Computed values

LDA on r2SCAN+rVV10 geometries gives a slab model of the orthorhombic Pca21 HfO2 (001) surface (free-standing, 6 cation layers) (polar axis [001], (1×2) surface cell of 52 Å² with 2 × (OH⁻ adsorbed on the P+ surface, H⁺ on the P− surface) and 2 Sc_Hf + 1 V_O, dopants at the slab center) (remark: not checked against measurements) a solution energy (taking up bixbyite Sc2O3 and giving off monoclinic HfO2) of 0.111 eV per Sc.
HSE06 hybrid DFT predicts that near-interface Al_Ga plus H in an a-SiO2/a-InGaZnO4 stack (6.4 Å from interface 1 on the amorphous InGaZnO4 side) (remark: one site in one model; not checked against measurements) has a hydrogen binding energy (positive when bound, relative to the free atom) for EF at the top of the valence band of amorphous InGaZnO4 of 5.54 eV, a binding energy of H relative to a free H atom (positive if bound), Fermi level at midgap of amorphous InGaZnO4 of 4.22 eV and an energy released on binding a free H atom, with the Fermi level at the conduction-band minimum of amorphous InGaZnO4 of 2.91 eV.
DD-r2SCAN gives an Y atom occupying a La lattice site in hexagonal lanthanum sesquioxide (total magnetization (μB): 0 for q = 0, 1 for q = -1) a ΔQ in the one-dimensional configuration coordinate diagram (0/-1) of 3.18 amu^½ Å and a peak atomic displacement for the 0/-1 charge-state pair of 0.16 Å.
r2SCAN-D4//ωB97X-D3(BJ) gives the gas-phase ion-pair formation e⁻ + Nb(NtBu)H3 → NbH3⁻ + NtBu⁺ (rearranged) + e⁻ (remark: not checked against measurements; the double hybrid and the other functionals disagree) a thermochemical threshold Eth(0 K) of 10.31 eV.
rev-vdW-DF2 predicts that CH2OH adsorbed on Si-terminated NbSi2(10-12) has a smallest bond length between C of the adsorbate and Si of the surface of 1.93 Å, a smallest bond length between O of the adsorbate and Nb of the surface of 2.32 Å, a carbon–hydrogen bond length in the adsorbate of 1.10 Å, a carbon–oxygen bond length in the adsorbate of 1.47 Å and an oxygen–hydrogen bond length in the adsorbate of 0.98 Å.
optB88-vdW//rev-vdW-DF2 predicts that the reaction MoF5* + SiH3* → MoF4* + SiH3F* on Si-terminated tetragonal MoSi2(112) (remark: the same calculation in rev-vdW-DF2 missed its lab check; no saddle, as the path falls straight to the products; further bonds break past the saddle) has a peak energy of the proposed reaction pathway with respect to the separately adsorbed reactants of 0.62 eV.
RPBE//r2SCAN+rVV10 gives the reaction OH* + CF3COOH → O2CCF3* + H2O (surface group's replacement) on monoclinic ZrO2(-111) with a bridging hydroxyl coverage of 4.5 OH/nm² (surface cell area 1.33 nm²) (remark: not checked against measurements; a more strongly bound state lies off this path) a binding energy before reaction (negative if bound) of -0.38 eV.
r2SCAN+rVV10 gives bulk Hf0.5Zr0.5O2 (orthorhombic, Pca2_1, No. 29) (ordered alloy, at +1% biaxial strain in its (111) plane) (remark: not checked against measurements) a spontaneous polarization normal to (111) (counted from cubic fluorite) of 29.9 μC/cm².